First-principles data

| crystal | symmetry | system | method | remark | result |
|---|---|---|---|---|---|
| zinc-blende CdSe | F-43m | neutral Cd vacancy, 32-atom cell | DFT-PBE | doubtful: the moment doesn't fit the electron count, so bands are partly filled on this k-mesh | cell spin magnetic moment 0.783 Bohr magnetons; maximum atom-resolved spin moment 0.071 Bohr magnetons |
| MgZn7S6Se2 | P3m1, no. 156 | sulfur-site antimony (site 6 of 6), with 5.56% antimony | DFT-HSE06 | doubtful: differences from other cells or methods may come from unequal k-meshes, smearings or other settings | cell spin magnetic moment 0.000 Bohr magnetons; maximum atom-resolved spin moment 0.000 Bohr magnetons |
| V2MoO8 | - | vanadium-site titanium (site 2 of 2) in a sheet, substitution level 1/6 | DFT-PBE | - | cell spin magnetic moment 1 Bohr magnetons; maximum atom-resolved spin moment 0.286 Bohr magnetons |
| ScAlN2 | R3m, no. 160 | neutral scandium vacancy, 28 atoms/cell | DFT (LDA) | - | cell spin magnetic moment 3 Bohr magnetons; maximum atom-resolved spin moment 0.743 Bohr magnetons |
| In2GeSiO7 | Cm, no. 8 | indium-site magnesium, with 25% magnesium | optB88-vdW | - | cell spin magnetic moment 1 Bohr magnetons; maximum atom-resolved spin moment 0.195 Bohr magnetons |
| Al3B2P2As3 | R3m, no. 160 | phosphorus-site silicon (next to 1 B), substitution level 1/6 | DFT (LDA) | doubtful | cell spin magnetic moment 0.125 Bohr magnetons; maximum atom-resolved spin moment 0.009 Bohr magnetons |
| Ti2ZrS6 | P-3m1, no. 164 | zirconium-site bismuth, substitution level 1/4 | vdW-DF | doubtful | cell spin magnetic moment 0.389 Bohr magnetons; maximum atom-resolved spin moment 0.044 Bohr magnetons |
| K2TaNbO6 | P4/mmm, no. 123 | neutral oxygen vacancy (next to 2 Ta), 30 atoms/cell | DFT-PBE | doubtful: the moment doesn't fit the electron count, so bands are partly filled on this k-mesh | cell spin magnetic moment 0.699 Bohr magnetons; maximum atom-resolved spin moment 0.180 Bohr magnetons |
| NaLiY2O4 | P21, no. 4 | neutral sodium on the yttrium site (site 2 of 2), 32 atoms/cell | DFT-PBE | - | cell spin magnetic moment 1.998 Bohr magnetons; maximum atom-resolved spin moment 0.124 Bohr magnetons |
| InAl3O6 | R3, no. 146 | indium-site germanium, substitution level 1/4 | DFT-PBEsol | - | cell spin magnetic moment 0.926 Bohr magnetons; maximum atom-resolved spin moment 0.294 Bohr magnetons |
| Al2Se3 | R3, no. 146 | selenium-site antimony (site 2 of 4), substitution level 1/24 | DFT-PBEsol | - | cell spin magnetic moment 0.994 Bohr magnetons; maximum atom-resolved spin moment 0.072 Bohr magnetons |
| Li4SSe | R-3m | As substituting for S, 14.3% As | PBE+D3 | - | cell spin magnetic moment 1 Bohr magnetons; maximum atom-resolved spin moment 0.746 Bohr magnetons |
| In5Al3P7As | Cm, no. 8 | indium-site lead (site 1 of 4), with 20% lead | DFT-PBEsol | doubtful | cell spin magnetic moment 0.228 Bohr magnetons; maximum atom-resolved spin moment 0.029 Bohr magnetons |
| rutile GeO2 | P42/mnm, no. 136 | neutral germanium vacancy, 48 atoms/cell | DFT-PBEsol | doubtful: the moment doesn't fit the electron count, so bands are partly filled on this k-mesh | cell spin magnetic moment 3.774 Bohr magnetons; maximum atom-resolved spin moment 0.412 Bohr magnetons |
| CaMg2As2 | P-3m1, no. 164 | arsenic-site silicon, substitution level 1/12 | DFT-PBEsol | doubtful | cell spin magnetic moment 0.164 Bohr magnetons; maximum atom-resolved spin moment 0.017 Bohr magnetons |
| Ga3Al2P4As | Imm2, no. 44 | neutral aluminum on the phosphorus site (next to 3 Al and 1 Ga), 30 atoms/cell | rSCAN | doubtful: the moment doesn't fit the electron count, so bands are partly filled on this k-mesh | cell spin magnetic moment 1.093 Bohr magnetons; maximum atom-resolved spin moment 0.106 Bohr magnetons |
| 2H-WSe2 | P63/mmc, no. 194 | neutral tungsten vacancy, 24 atoms/cell | DFT-PBEsol | doubtful: the moment doesn't fit the electron count, so bands are partly filled on this k-mesh | cell spin magnetic moment 0.741 Bohr magnetons; maximum atom-resolved spin moment 0.111 Bohr magnetons |
| In2Ga3AlN6 | P3m1, no. 156 | nitrogen-site germanium (site 5 of 6), with 4.17% germanium | PBE+D3(BJ) | doubtful | cell spin magnetic moment 0.125 Bohr magnetons; maximum atom-resolved spin moment 0.033 Bohr magnetons |
| Hf2TiVO8 | Cmm2, no. 35 | neutral oxygen vacancy (site 2 of 4), 24 atoms/cell | DFT-PBEsol | - | cell spin magnetic moment 4 Bohr magnetons |
| RuGe | Pm-3m, no. 221 | ruthenium-site platinum, substitution level 1/16 | mBJ | doubtful | cell spin magnetic moment 0.222 Bohr magnetons; maximum atom-resolved spin moment 0.099 Bohr magnetons |
| Al2PAs | Pmn21, no. 31 | neutral interstitial hydrogen atom, 32 atoms/cell | PBEsol+D3(BJ) | doubtful | cell spin magnetic moment 0.094 Bohr magnetons; maximum atom-resolved spin moment 0.005 Bohr magnetons |
| ScGe2NbO8 | I-4, no. 82 | germanium-site antimony (site 1 of 2), substitution level 1/4 | DFT-PBEsol | doubtful | cell spin magnetic moment 0.427 Bohr magnetons; maximum atom-resolved spin moment 0.055 Bohr magnetons |
| Ga5Al3As8 | P3m1, no. 156 | neutral gallium vacancy (site 3 of 5), 48 atoms/cell | DFT-PBEsol | doubtful: the moment doesn't fit the electron count, so bands are partly filled on this k-mesh | cell spin magnetic moment 0.556 Bohr magnetons; maximum atom-resolved spin moment 0.066 Bohr magnetons |
| Sn4Ge2HfSiO16 | Fmmm | neutral Sn vacancy (site 1 of 2), 24-atom cell | DFT-PBE | - | cell spin magnetic moment 4 Bohr magnetons; maximum atom-resolved spin moment 0.397 Bohr magnetons |
| LaCr2BO6 | R32, no. 155 | neutral chromium on the lanthanum site, 40 atoms/cell | DFT-PBE | - | cell spin magnetic moment 3 Bohr magnetons; maximum atom-resolved spin moment 2.628 Bohr magnetons |
| LuIn2GaO6 | R3, no. 146 | neutral gallium vacancy, 40 atoms/cell | DFT-PBE | - | cell spin magnetic moment 3 Bohr magnetons; maximum atom-resolved spin moment 0.347 Bohr magnetons |
| Ga3Al2P2As3 | Imm2, no. 44 | gallium-site iron (site 2 of 2), with 6.67% iron | rSCAN | - | cell spin magnetic moment 5 Bohr magnetons; maximum atom-resolved spin moment 3.437 Bohr magnetons |
| Zn4TeSe3 | P-43m, no. 215 | neutral zinc vacancy, 32 atoms/cell | DFT-r2SCAN | doubtful: the moment doesn't fit the electron count, so bands are partly filled on this k-mesh | cell spin magnetic moment 0.889 Bohr magnetons; maximum atom-resolved spin moment 0.268 Bohr magnetons |
| rock-salt ZnO | Fm-3m | Cu substituting for Zn, 1 in 16 | DFT-r2SCAN | - | cell spin magnetic moment 1 Bohr magnetons; maximum atom-resolved spin moment 0.635 Bohr magnetons |
| ScGaN2 | R-3m, no. 166 | neutral scandium vacancy, 28 atoms/cell | DFT-PBE | doubtful | cell spin magnetic moment 0.259 Bohr magnetons; maximum atom-resolved spin moment 0.027 Bohr magnetons |
| Sc2YInAl2N6 | P1, no. 1 | nitrogen-site carbon (site 2 of 6), with 8.33% carbon | DFT-PBE | - | cell spin magnetic moment 1 Bohr magnetons; maximum atom-resolved spin moment 0.348 Bohr magnetons |
| Sn3S2Se4 | P3m1, no. 156 | sulfur-site chlorine (site 2 of 2), with 25% chlorine | revPBE | doubtful | cell spin magnetic moment 0.278 Bohr magnetons; maximum atom-resolved spin moment 0.060 Bohr magnetons |